Computed values

r²SCAN+rVV10 predicts that HfO2 (Pca2₁) doped with Si at 6.25% of the cation sublattice (-2% biaxially strained (111) film, disorder represented by a single Hf30Si2O64 SQS, concerted polarization flip, polar and spacer layers exchanging roles) (remark: this method missed its lab check; another path to the same state is lower; real films switch at far lower fields) has an intrinsic coercive field from the path's steepest slope (forward) of 6.6 MV/cm and an intrinsic coercive field from the path's steepest slope (backward) of 6.6 MV/cm. r²SCAN+rVV10 predicts that ferroelectric orthorhombic (Pca2_1) HfO2 with 3.12% uncompensated oxygen vacancies (per O site) (polarization flipped uniformly in a stress-free Hf32O62 cell, polar layers and nonpolar spacers trading roles) (remark: this method missed its lab check; another path to the same state is lower; real films switch at far lower fields) has an intrinsic coercive field from the path's steepest slope (forward) of 19.0 MV/cm and an intrinsic coercive field from the path's steepest slope (backward) of 16.8 MV/cm. LDA gives w-AlN:Gd with Gd at 33.3% of cation sites (-1% biaxially strained (0001) film, disorder represented by a single Al32Gd16N48 SQS, concerted polarization flip through the flat-layered hexagonal structure) (remark: the same calculation in r2SCAN+rVV10 missed its lab check; real films switch at far lower fields) an intrinsic coercive field from the path's steepest slope (forward) of 36.2 MV/cm and an intrinsic coercive field from the path's steepest slope (backward) of 36.2 MV/cm. r²SCAN predicts that wurtzite Zn0.67Mg0.33O with Be on 8.33% of the cation sites (stress-free, one quasi-random Zn28Mg16Be4O48 cell, uniform polarization reversal through the layered hexagonal structure) (remark: the same calculation in r2SCAN+rVV10 missed its lab check; real films switch at far lower fields) has an intrinsic coercive field from the path's steepest slope (forward) of 14.8 MV/cm and an intrinsic coercive field from the path's steepest slope (backward) of 15.3 MV/cm. GGA-PBEsol gives Hf0.5Zr0.5O2 (Pca2₁) doped with Si at 6.25% of the cation sublattice (-2% biaxially strained (001) film, disorder represented by a single Hf15Zr15Si2O64 SQS, concerted polarization flip, polar and spacer layers exchanging roles) (remark: the same calculation in r2SCAN+rVV10 missed its lab check; real films switch at far lower fields) an intrinsic coercive field from the path's steepest slope (forward) of 8.9 MV/cm and an intrinsic coercive field from the path's steepest slope (backward) of 8.8 MV/cm. LDA gives Gd-substituted polar orthorhombic Hf0.5Zr0.5O2 with Gd on 6.25% of cation sites and 1.56% of the O sites vacant to compensate it (+1% biaxially strained (001) film, disorder represented by a single Hf15Zr15Gd2O63 SQS, concerted polarization flip, polar and spacer layers exchanging roles) (remark: the same calculation in r2SCAN+rVV10 missed its lab check; real films switch at far lower fields) an intrinsic coercive field from the path's steepest slope (forward) of 18.2 MV/cm and an intrinsic coercive field from the path's steepest slope (backward) of 24.7 MV/cm. r²SCAN+rVV10 predicts that Hf0.5Zr0.5O2 (Pca2₁) doped with Si at 6.25% of the cation sublattice (fully relaxed at zero stress, one Hf15Zr15Si2O64 special quasirandom structure, uniform switching path that exchanges the polar and spacer layers) (remark: this method missed its lab check; another path to the same state is lower; real films switch at far lower fields) has an intrinsic coercive field from the path's steepest slope (forward) of 9.1 MV/cm and an intrinsic coercive field from the path's steepest slope (backward) of 10.7 MV/cm. r²SCAN gives wurtzite AlN with Ga on 50% of the cation sites (stress-free, one quasi-random Al24Ga24N48 cell, uniform polarization reversal through the layered hexagonal structure) (remark: the same calculation in r2SCAN+rVV10 missed its lab check; real films switch at far lower fields) an intrinsic coercive field from the path's steepest slope (forward) of 42.6 MV/cm and an intrinsic coercive field from the path's steepest slope (backward) of 42.7 MV/cm. GGA-PBEsol gives Sr-substituted polar orthorhombic HfO2 with Sr on 3.12% of cation sites and 1.56% of the O sites vacant to compensate it (ε = -3% (biaxial), (111) film, Hf31SrO63 SQS supercell, uniform P reversal along the tetragonal-mediated path) (remark: the same calculation in r2SCAN+rVV10 missed its lab check; the tetragonal structure is no minimum here, so the path may pass by others; real films switch at far lower fields) an intrinsic coercive field from the path's steepest slope (forward) of 23.1 MV/cm and an intrinsic coercive field from the path's steepest slope (backward) of 19.1 MV/cm. r²SCAN gives w-AlN:In with In at 33.3% of cation sites (-1% biaxially strained (0001) film, disorder represented by a single Al32In16N48 SQS, concerted polarization flip through the flat-layered hexagonal structure) (remark: the same calculation in r2SCAN+rVV10 missed its lab check; real films switch at far lower fields) an intrinsic coercive field from the path's steepest slope (forward) of 47.6 MV/cm and an intrinsic coercive field from the path's steepest slope (backward) of 48.0 MV/cm. GGA-PBEsol gives w-Al0.75Sc0.25N:La with La at 16.7% of cation sites (0% biaxially strained (0001) film, disorder represented by a single Al28Sc12La8N48 SQS, concerted polarization flip through the flat-layered hexagonal structure) (remark: the same calculation in r2SCAN+rVV10 missed its lab check; real films switch at far lower fields) an intrinsic coercive field from the path's steepest slope (forward) of 22.8 MV/cm and an intrinsic coercive field from the path's steepest slope (backward) of 25.7 MV/cm. GGA-PBEsol gives Y,Ta-codoped polar orthorhombic HfO2 (Pca2₁) with 12.5% Y and 12.5% Ta on the cation sites (fully relaxed at zero stress, one Hf24Y4Ta4O64 special quasirandom structure, uniform switching path that exchanges the polar and spacer layers) (remark: the same calculation in r2SCAN+rVV10 missed its lab check; another path to the same state is lower; real films switch at far lower fields) an intrinsic coercive field from the path's steepest slope (forward) of 12.4 MV/cm and an intrinsic coercive field from the path's steepest slope (backward) of 13.8 MV/cm. GGA-PBEsol gives yttrium- and cerium-doped Pca2_1 Hf0.5Zr0.5O2 with the two dopants on 6.25% and 3.12% of the cation sites respectively and 1.56% of the O sites vacant for charge compensation (fully relaxed at zero stress, one Zr15Hf14Y2CeO63 special quasirandom structure, uniform switching path that exchanges the polar and spacer layers) (remark: the same calculation in r2SCAN+rVV10 missed its lab check; real films switch at far lower fields) an intrinsic coercive field from the path's steepest slope (forward) of 10.2 MV/cm and an intrinsic coercive field from the path's steepest slope (backward) of 6.8 MV/cm. LDA gives Lu,Ta-codoped polar orthorhombic HfO2 (Pca2₁) with 6.25% Lu and 6.25% Ta on the cation sites (fully relaxed at zero stress, one Hf28Lu2Ta2O64 special quasirandom structure, uniform switching path that exchanges the polar and spacer layers) (remark: the same calculation in r2SCAN+rVV10 missed its lab check; another path to the same state is lower; real films switch at far lower fields) an intrinsic coercive field from the path's steepest slope (forward) of 20.1 MV/cm and an intrinsic coercive field from the path's steepest slope (backward) of 19.6 MV/cm. r²SCAN+rVV10 gives w-Ga0.75Sc0.25N:Lu with Lu at 8.33% of cation sites (0 GPa, one Ga32Sc12Lu4N48 quasirandom supercell, spatially uniform +P to −P switching through P6_3/mmc) (remark: this method missed its lab check; real films switch at far lower fields) an intrinsic coercive field from the path's steepest slope (forward) of 20.8 MV/cm and an intrinsic coercive field from the path's steepest slope (backward) of 20.0 MV/cm. r²SCAN gives HfO2 (Pca2₁) doped with Zr at 50% of the cation sublattice (fully relaxed at zero stress, one Hf16Zr16O64 special quasirandom structure, uniform switching path that exchanges the polar and spacer layers) (remark: the same calculation in r2SCAN+rVV10 missed its lab check; another path to the same state is lower; real films switch at far lower fields) an intrinsic coercive field from the path's steepest slope (forward) of 14.1 MV/cm and an intrinsic coercive field from the path's steepest slope (backward) of 14.0 MV/cm.